Calculated properties

At the HISS level, an N vacancy with added H near the interface of SiO2 on GaN(1-100) (0.5 Å into the GaN from interface 1) (remark: one site in one model; includes a wider rearrangement of the stack; the carrier is trapped on other atoms nearby; not checked against measurements) shows a binding energy (positive if bound) relative to a free H atom (charge 0 before and after) of 2.42 eV.
According to ωB97M(2) with measured sublimation enthalpies, the reaction Co(acac)2(g) + 0.6735 SiH(CH3)3(g) → Co(s) + 0.6735 Si(CH3)3(OC(CH3)(CHC(CH3)(O)))(g) + 0.9388 CHCCHCO(g) + 6/7 CO2(g) + 2.02 CH4(g) (acac: acetylacetonate) (remark: the same calculation in ωB97M-V missed its lab check) has a reaction enthalpy at 298 K of 1.89 eV.
At the r2SCAN level, an In atom (bonded to 6 O; 3.49 Å from the defect) at an O vacancy (charge 0; the missing O was bonded to 1 In, 1 Ga and 1 Zn; nearest metals Ga at 1.4 Å, Zn at 1.6 Å, In at 2.1 Å, Zn at 3.3 Å and Zn at 3.4 Å) in amorphous phase of In-Ga-Zn-O with 5:1:3 cation stoichiometry (remark: not checked against measurements; a learned potential made the glass; with the core hole its sign may differ) shows an initial-state In 1s binding-energy shift (relative to its element's mean in the defect-free film) of -0.27 eV and an initial-state In 1s binding-energy shift (relative to the same atom without the defect) of -0.02 eV.
According to optB88-vdW//rev-vdW-DF2, adsorbed HCOOH on Mo(321) with preadsorbed (CH3)3CN at 3.0 per nm² (surface cell area 1.67 nm²) (remark: the same calculation in rev-vdW-DF2 missed its lab check on clean surfaces; the layer rearranges into a lower form than its reference; the search may have missed a lower arrangement of the layer) has an adsorption energy (negative if bound) of -1.47 eV.
According to LAK on r2SCAN geometries, an In atom (bonded to 5 O; 3.93 Å from the defect) at an O vacancy (charge +2; the missing O was bonded to 2 In and 2 Zn; nearest metals Zn at 2.0 Å, In at 2.2 Å, Zn at 2.3 Å, In at 2.4 Å and In at 3.6 Å) in amorphous In-Zn oxide (In:Zn = 2:1) (remark: such values missed their lab check, which had only other elements; a learned potential made the glass; includes a lasting rearrangement of the glass) has a quadrupole coupling C_Q of ¹¹⁵In of 164 MHz.
At the r2SCAN+rVV10//rev-vdW-DF2 level, the reaction Mo((CH3)3CN)2(N(CH3)2)2* → Mo((CH3)3CN)(N(CH3)2)2* + (CH3)3CN* on Si-terminated tetragonal MoSi2(112) precovered with 2.4 N(CH3)2 per nm² (surface cell area 1.65 nm²) (remark: the same calculation in rev-vdW-DF2 missed its lab check on clean surfaces' barriers; the surface itself rearranges; the layer rearranges into a higher form than its reference, and a lower one may exist; the clean surface was searched harder than the layer; it binds differently on the clean surface; the clean surface's value is doubtful) shows an energy of the transition state less that on the clean surface, both relative to the gas of 1.12 eV.
At the HSE06 (partly with r2SCAN force constants) + T-matrix and Boltzmann transport level, a substitutional Pt impurity at the Ga site in rhombohedral indium gallium zinc oxide (space group R3m, rhombohedral) (ordered model, q = 0, 1 unpaired electron(s), 1×10²⁰ cm⁻³ defects, direction-averaged) (remark: the same calculation in r2SCAN missed its lab check; leaves out scattering by the defect's spin or reorientation; the real, disordered material conducts heat much less well) shows a lattice thermal conductivity at 200 K of 25.7 W/(m K), a lattice thermal conductivity at 400 K of 12.6 W/(m K) and a lattice thermal conductivity at 600 K of 8.55 W/(m K).
According to HSE06, a substitutional vanadium impurity at the As site in monoclinic arsenic triselenide (space group C2/m, monoclinic) (4i Wyckoff site, 6 Se neighbours, mean distance 2.68 Å) has a distance from the V atom to its nearest neighbour, Se (charge 0) of 2.56 Å, a displacement of the V atom from the lattice site (charge 0) of 0.17 Å, a distance from the V atom to its nearest neighbour, Se (charge -1) of 2.62 Å and a displacement of the V atom from the lattice site (charge -1) of 0.17 Å.
According to a mean-field microkinetic model on r2SCAN+rVV10//rev-vdW-DF2 (worse than guessing on published processes), thermal ALD of TiSi on Si-terminated TiSi(210) (axes b < c < a) from Ti(N(CH3)2)4, then Si2Cl6, then H2 (doses: 10 Pa for 2 s then 100 Pa for 10 s then 100 Pa for 10 s, with 5 s purges) (remark: this model missed its lab check; growth from the precursor alone may be false; the model has no sink for the precursor's carbon, so any that stays limits growth; saturation is unsure, as dense layers rebuild the surface; self-limited growth; the amount may depend on the film's assumed reach; the precursor alone deposits more if its residues can form a compound) has a net Si growth per cycle (400 °C) of 3.7 atoms/nm² and a net Ti growth per cycle (400 °C) of 3.8 atoms/nm².
According to RPBE//r2SCAN+rVV10, the etch step (*O)3SiF + HBr(g) → (*O)2SiBrF + *OH (HBr breaking the Si-O back bond) on noncrystalline SiO2 surface with 4.1 OH per 100 Å² (reacting Si: initial d(Si-F) = 1.58 Å, d(Si-O) = 1.60, 1.61, 1.63 Å, 1.63 Å bond broken, 1.45 nm² supercell) (remark: not checked against measurements; one patch of a glass that a learned potential made; one site of one small amorphous model; the reference surface relaxed to a lower form; the surface is metastable, as it has a lower form) has an adsorption energy before reaction (negative if bound) of 0.21 eV, a reaction energy (from the separated reactants to the product) of -0.53 eV and a reaction energy (from the separated reactants to the product, at the best site found) of -0.69 eV.
According to RPBE, W diffusion along the coincidence interface of Ru(0001) with N-terminated TiN(111) (matched at 16:13 surface cells, rotated by 13.9°, TiN strained by 0.3% and 0.3%) (remark: the same calculation in r2SCAN missed its lab check; an idealized interface) has an energy of the substitutional W above the most stable state of W there of 0.00 eV and an energy of the pair of substitutional W and a vacancy on Ru sites above the most stable state of W there of 0.66 eV.
At the r2SCAN-D4/SMD//B3LYP-D4 level, the breaking of the Hf-O bond in a cluster model of HfO2, Hf(OH)F2-OHf(OH)3, on reaction with HF in the aqueous phase (extra explicit waters: 3, etchant: 1 M, path: new group binds to the metal first) (remark: this method missed its lab check; includes the metal's uptake of water; the metal may hold too few waters; forms with a further bridge, which can be much lower, were left out) shows a Gibbs energy of the reactant complex relative to the separated reactants (25 °C) of -97.1 kJ/mol, a Gibbs energy of the first transition state relative to the separated reactants (Hf-F forms and H transfer, 25 °C) of -76.6 kJ/mol, a Gibbs energy of the intermediate relative to the separated reactants (with the bond whole and a new group other than water on the metal, 25 °C) of -160.1 kJ/mol, a Gibbs energy of the second transition state relative to the separated reactants (Hf-O breaks, 25 °C) of -101.5 kJ/mol and a Gibbs energy of the product complex relative to the separated reactants (25 °C) of -120.5 kJ/mol.
At the HSE06 on r2SCAN geometries level, an O atom (bonded to 1 Ga and 3 Zn; 3.86 Å from the defect) at an O vacancy (charge 0; the missing O was bonded to 1 Ga and 3 Zn; nearest metals Zn at 1.4 Å, Zn at 1.8 Å, Zn at 1.8 Å, Ga at 3.2 Å and Zn at 3.2 Å) in non-crystalline Ga-Zn oxide of metal composition Ga:Zn = 1:2 (remark: such values missed their lab check; a learned potential made the glass; includes a lasting rearrangement of the glass) shows a quadrupole coupling C_Q of ¹⁷O of 1.32 MHz.
At the r2SCAN level, Mn at the Rh(111)/TiN(111) coincidence interface with N-terminated TiN (solute occupying the most compressed Rh site, one per 1.00 nm², surface cells matched 16:13, rotated by 13.9°, TiN strained -0.4% and -0.4%) (remark: not checked against measurements; an idealized interface, with no sites tried inside the TiN) shows a segregation energy from a substitutional site in bulk Rh (negative if bound) of -0.58 eV.
According to harmonic transition-state theory on rev-vdW-DF2, the reaction Ta(CH3)3Cl2* → Ta(CH3)3Cl* + Cl* on Al-terminated Al3Ta(110) precovered with 5.0 C2H5 per nm² (surface cell area 1.4 nm²) (remark: this method missed its lab check on clean surfaces' barriers; the barrier may be too high, as the path starts above the reactants' lowest state; the layer rearranges into a higher form than its reference, and a lower one may exist; may be too fast, as any rise to the separated fragments isn't counted) has a log10 of the forward rate constant in s⁻¹ (200 °C) of 1.9, a log10 of the forward rate constant in s⁻¹ (300 °C) of 4.0, a log10 of the forward rate constant in s⁻¹ (400 °C) of 5.4 and a log10 of the reaction probability per collision from the gas (300 °C, if the layer doesn't block it) of -9.9.
At the r2SCAN level, an Al–vacancy defect pair (Al_Hf–Vac_O) in monoclinic hafnium oxide (O site, CN = 3 (Hf), d_avg = 2.08 Å, M = 1 μB (q = 0), 0 μB (q = -1), metastable at q = -1) (remark: such barriers missed their lab check, and real ones can be far lower) shows a classical capture barrier from the configuration-coordinate curves (electron capture at charge 0) of 0.04 eV and a Marcus capture barrier (electron capture at charge 0) of 0.05 eV.